Crystal & Space group & Method & Average bond length from Hg to its 2 closest atoms [Å] \\
\hline
monoclinic Hg3BiI3 & Pm, monoclinic & r²SCAN & 2.819 \\